Computed values

## Ni₂Si (space group P6̄2m)
DFT (r2SCAN) results
occupied Ni d-band center: -2.25 eV

## W₃Ni₃SiP₂ (space group P6̄2m)
DFT (r2SCAN) results
occupied Ni d-band center: -2.93 eV

## WNiP (space group P6̄2m)
DFT (r2SCAN) results
occupied Ni d-band center: -3.12 eV